Simulation summary

Compound	Space group	Case	Theory	Mean density of states in a window of roughly ±0.4 eV centred on E$_F$ [states/eV per atom]	Highest spin moment of any atom [Bohr magnetons]	Energy relative to the FM-initialized state [meV per Mn atom]
tetragonal LaMnSiN	P4/nmm, No. 129	spins antiparallel between neighbouring (110) planes	r2SCAN meta-GGA	0.324	2.733	-56.48